Calculations on Hf3Ni (space group No. 123) with r²SCAN yield a basal-plane resistivity scaling figure of merit (ρ_0λ) of 11.45 10⁻¹⁶ Ω m² and a c-axis resistivity scaling figure of merit (ρ_0λ) of 11.16 10⁻¹⁶ Ω m². Calculations on IrPd (space group No. 123) with r²SCAN yield a basal-plane resistivity scaling figure of merit (ρ_0λ) of 5.005 10⁻¹⁶ Ω m² and a c-axis resistivity scaling figure of merit (ρ_0λ) of 4.862 10⁻¹⁶ Ω m². Calculations on BaNa2Y (space group P4/mmm) (on the lattice of BaCa2Y) with PBEsol yield a basal-plane resistivity scaling figure of merit (ρ_0λ) of 15.09 10⁻¹⁶ Ω m² and a c-axis resistivity scaling figure of merit (ρ_0λ) of 18.60 10⁻¹⁶ Ω m². Calculations on Sr2RuCuSi2 (space group No. 115) with PBEsol yield a basal-plane resistivity scaling figure of merit (ρ_0λ) of 19.51 10⁻¹⁶ Ω m², a c-axis resistivity scaling figure of merit (ρ_0λ) of 29.64 10⁻¹⁶ Ω m², a Poisson's ratio (Hill) of 0.179, a longitudinal sound speed in the polycrystalline material of 3.627 km s⁻¹, a polycrystalline transverse sound velocity of 2.268 km s⁻¹ and a θ_D from the mean sound velocity of 261.4 K. With PBEsol, we obtain for AgGaTe2 (space group No. 166) a basal-plane resistivity scaling figure of merit (ρ_0λ) of 10.82 10⁻¹⁶ Ω m² and a c-axis resistivity scaling figure of merit (ρ_0λ) of 12.25 10⁻¹⁶ Ω m². Calculations on Ti2TaW3 (space group P3m1) with PBEsol yield a basal-plane resistivity scaling figure of merit (ρ_0λ) of 8.009 10⁻¹⁶ Ω m², a c-axis resistivity scaling figure of merit (ρ_0λ) of 8.113 10⁻¹⁶ Ω m², a Poisson's ratio (Hill) of 0.342, a longitudinal sound speed in the polycrystalline material of 4.792 km s⁻¹, a polycrystalline transverse sound velocity of 2.349 km s⁻¹ and a θ_D from the mean sound velocity of 311.8 K. With PBEsol, we obtain for Ca4AlAs (space group No. 123) a basal-plane resistivity scaling figure of merit (ρ_0λ) of 35.81 10⁻¹⁶ Ω m², a c-axis resistivity scaling figure of merit (ρ_0λ) of 74.90 10⁻¹⁶ Ω m², a Poisson's ratio (Hill) of 0.276, a longitudinal sound speed in the polycrystalline material of 4.916 km s⁻¹, a polycrystalline transverse sound velocity of 2.733 km s⁻¹ and a θ_D from the mean sound velocity of 287.9 K. Calculations on MoP (space group P-6m2) with vdW-DF-C09 yield a basal-plane resistivity scaling figure of merit (ρ_0λ) of 12.67 10⁻¹⁶ Ω m² and a c-axis resistivity scaling figure of merit (ρ_0λ) of 9.080 10⁻¹⁶ Ω m². Calculations on Nb2GaC (space group No. 160) with r²SCAN yield a basal-plane resistivity scaling figure of merit (ρ_0λ) of 9.659 10⁻¹⁶ Ω m² and a c-axis resistivity scaling figure of merit (ρ_0λ) of 39.52 10⁻¹⁶ Ω m². With r²SCAN, we obtain for ScHfIr2 (space group No. 139) a basal-plane resistivity scaling figure of merit (ρ_0λ) of 33.58 10⁻¹⁶ Ω m² and a c-axis resistivity scaling figure of merit (ρ_0λ) of 6.309 10⁻¹⁶ Ω m². Calculations on BaLa2Au (space group No. 99) with r²SCAN yield a basal-plane resistivity scaling figure of merit (ρ_0λ) of 15.84 10⁻¹⁶ Ω m² and a c-axis resistivity scaling figure of merit (ρ_0λ) of 18.54 10⁻¹⁶ Ω m². With r²SCAN, we obtain for TiW3 (space group No. 123) a basal-plane resistivity scaling figure of merit (ρ_0λ) of 6.854 10⁻¹⁶ Ω m² and a c-axis resistivity scaling figure of merit (ρ_0λ) of 7.902 10⁻¹⁶ Ω m². Calculations on Co2Ga2Ge (space group No. 164) with PBEsol yield a basal-plane resistivity scaling figure of merit (ρ_0λ) of 8.502 10⁻¹⁶ Ω m², a c-axis resistivity scaling figure of merit (ρ_0λ) of 14.68 10⁻¹⁶ Ω m², a Poisson's ratio (Hill) of 0.290, a longitudinal sound speed in the polycrystalline material of 5.704 km s⁻¹, a polycrystalline transverse sound velocity of 3.101 km s⁻¹ and a θ_D from the mean sound velocity of 435.8 K. Calculations on TiCu2 (space group No. 191) with r²SCAN yield a basal-plane resistivity scaling figure of merit (ρ_0λ) of 10.81 10⁻¹⁶ Ω m² and a c-axis resistivity scaling figure of merit (ρ_0λ) of 6.298 10⁻¹⁶ Ω m². Calculations on ScTaO2 (space group No. 160) (on the lattice of ScTaN2) with PBEsol yield a basal-plane resistivity scaling figure of merit (ρ_0λ) of 13.58 10⁻¹⁶ Ω m² and a c-axis resistivity scaling figure of merit (ρ_0λ) of 14.36 10⁻¹⁶ Ω m². With r²SCAN, we obtain for ScCuAg (space group I4mm) a basal-plane resistivity scaling figure of merit (ρ_0λ) of 14.69 10⁻¹⁶ Ω m² and a c-axis resistivity scaling figure of merit (ρ_0λ) of 16.60 10⁻¹⁶ Ω m².